At the r2SCAN meta-GGA level, Ag6O12S in F-43m, No. 216 shows a mass per unit volume of 6.03 g cm⁻³, an energy relative to competing phases of 163 meV per atom and a cohesive energy per atom of 3.13 eV per atom. At the r2SCAN meta-GGA level, the gold tin antimonide Au2SnSb in Pmmn, No. 59 shows a mass per unit volume of 11.26 g cm⁻³, an energy relative to competing phases of 30 meV per atom, a cohesive energy per atom of 3.22 eV per atom and a total DOS at the Fermi energy of 0.40 per eV per atom.